First-principles data

At the PBEsol ΔSCF on r²SCAN geometries level, F on O's site next to La on Hf's site in HfZrO4 (Pc) (polar orthorhombic phase, Hf and Zr in alternate (001) planes, charge -2, on the O site with 2 Zr at 2.04 to 2.16 Å and 1 Hf at 2.13 Å, atom: Zr with 6 O at 2.10 to 2.54 Å and 1 F at 2.17 Å, 2.2 Å from the defect) (remark: such values missed their lab check, which had only other elements) shows a Zr 3d core-level binding energy shift from the defect-free crystal of -1.64 eV.
At the r²SCAN+rVV10 level, the reaction O-Pd(acac)* + N2H4 → O-Pd(NHNH2)* + Hacac (co-reactant's ligand exchange; following O-H* + Pd(acac)2 → O-Pd(acac)* + Hacac; the grafted Pd is bonded to one O and one OH of the surface) on α-cristobalite SiO2(101) at a hydroxyl coverage of 4.9 nm⁻² (one OH per silanol Si) (computational cell spanning 1.63 nm^2) (remark: so low a frequency is only rough) shows a lower bound on the imaginary frequency of the transition state of 78 1/cm.
At the r2SCAN level, the Mn-Si pair (Mn on Cu's site and Si on Cu's site) in Cu (Fm-3m) (108-site supercell, 2.60 Å apart, on lattice sites 2.53 Å apart, sharing 4 host neighbours) (remark: this method missed its lab check on indium's pairs in Cu and Ag) shows a pair binding energy (positive when binding is favorable) of -0.011 eV.
According to r2SCAN, a carbon dopant on a nitrogen site in wurtzite aluminum nitride (P6_3mc) (net charge +5, off-centre C in the optimised geometry, akin to an interstitial with an adjacent vacancy) has an on-site IFC of C (softest axis) of 4.0 eV/Å², an intermediate principal on-site spring constant k_mid of carbon of 6.8 eV/Å² and an on-site force constant of C along the stiffest direction of 92.2 eV/Å².